Within r²SCAN, Pd5Sc6Sn in #65 is found to have a L* value of 67, an a* of 9, a yellowness (b*) of 13 and a colour coordinate C* (CIELAB) of 16.

Within r²SCAN, Sc3Zr3CuTe2 in P-62m is found to have a L* value of 78, an a* of 1, a yellowness (b*) of 2 and a colour coordinate C* (CIELAB) of 2.

Sc3Y in #44 was studied in r²SCAN, where its L* value equals 79, its a* equals 0.00, its yellowness (b*) equals -3 and its colour coordinate C* (CIELAB) equals 3.

Within r²SCAN, AsNiPd in #129 is found to have a L* value of 75, an a* of -4, a yellowness (b*) of 3 and a colour coordinate C* (CIELAB) of 5.

Cu10InSr in #47 was studied in r²SCAN, where its L* value equals 85, its a* equals 1, its yellowness (b*) equals 5 and its colour coordinate C* (CIELAB) equals 6.

Within r²SCAN, Ge2Pd3Y2 in #12 is found to have a L* value of 74, an a* of 3, a yellowness (b*) of 0.00 and a colour coordinate C* (CIELAB) of 3.

BPt2Rh4Y2 in #139 was studied in r²SCAN, where its L* value equals 79, its a* equals -4, its yellowness (b*) equals 0.00 and its colour coordinate C* (CIELAB) equals 4.

Cu3Si2Sr in #12 was studied in r²SCAN, where its L* value equals 76, its a* equals 2, its yellowness (b*) equals 9 and its colour coordinate C* (CIELAB) equals 9.